DFT results

Formula & System & Theory & Remark & Result \\
\hline
gas-phase reaction AgCl(C2Me2) → AgCl + butyne & C2Me2: 2-butyne, butyne: 2-butyne & PBE0-D3(BJ) & - & interatomic distance from silver to the carbon atom of the leaving ligand in the reactant 2.257 Å; total Mayer-Wiberg bond order to the leaving ligand 0.39; QTAIM charge of the leaving ligand in the reactant 0.15 e; bond snapping energy (electronic, unrelaxed fragments) 133 kJ mol⁻¹ \\
cleavage of the Si–O bond by aqueous H$_2$PO$_4$⁻ in the Si(OH)F$_2$-OSiH$_3$ cluster model of SiO$_2$ & extra explicit waters: 3, etchant: 1 M, mechanism: associative, path: alternative to the lowest found & LC-ωPBE-D3(BJ)/SMD//B3LYP-D4 & this method missed its lab check & activation free energy at 25 °C (largest rise from the reactants or any earlier minimum) 42.1 kJ mol⁻¹ \\
amorphous SiO$_2$ with 4.1 OH/nm² & reaction [C4H12NSi]* + Ru(PhEt)(Et-chd) → [C4H12NSi]Ru(PhEt)* + Et-chd (Ru(PhEt)(Et-chd) = (1-ethyl-1,4-cyclohexadiene)(ethylbenzene)ruthenium) at a full inhibitor layer of bis(dimethylamino)dimethylsilane (bound by SiMe2(NMe2)2 + H* → SiC4H12N* + C2H7N; 2.1 per nm²), less one molecule per cell,, simulation cell cross-section 1.45 nm² & HSE06-D3(BJ)//r2SCAN+rVV10 & not checked against measurements; one patch of a glass that a learned potential made; the reference layer relaxed to a lower form; the slab has a lower form & reaction energy between isolated reactants and isolated products 1.36 eV \\
Si/C co-substituted wurtzite Al$_{0.67}$Sc$_{0.33}$N (4.17% of cation sites Si, 4.17% of anion sites C) & relaxed lattice parameters and positions (zero stress), one Al$_{30}$Sc$_{16}$Si$_2$C$_2$N$_{46}$ SQS, no configurational averaging & hybrid DFT (HSE06) & the same calculation in r2SCAN+rVV10 missed its lab check & ε$_∞$,⊥ 4.86; ε∞ (E ∥ c) 5.12 \\
bond scission in a free GeF$_3$(OH) molecule to form GeF$_3$ and OH & - & CCSD(T)//ωB97X-D3(BJ) & not checked against measurements & BDE(0 K) 4.57 eV \\
single Al adatom on monolayer MoS2 under 1.5% of biaxial tension & - & rev-vdW-DF2 & the same calculation in r2SCAN+rVV10 missed its lab check on barriers & activation energy for adatom hopping along the easiest direction 0.236 eV \\
wurtzite AlN & H-H pair (H$_\text{i}$–H$_\text{i}$), charge -1, spin 1/2, about C3v symmetry, nucleus: Al with 4 N at 1.84 to 1.91 Å, 3.97 Å from the atom with the most spin, mean of 3 alike & DD-PBE0 on HSE06 geometries & this charge is never the stable one & ²⁷Al quadrupolar coupling constant 2.81 MHz; atomic spin population (Voronoi partitioning) 0.015 electrons \\
Co(0001) (clean surface) & C atom (in C4H4S; bonded to H, C and S, and to Co of the surface) of reacted thiophene (rearranged), adsorbate coverage of 1.19 per nm² & r2SCAN ΔSCF on r2SCAN+rVV10 geometries & its lab check passed, but had no case like this; other products may be lower & C 1s binding energy (referenced to the Fermi level, calibrated to one measured line) 284.13 eV \\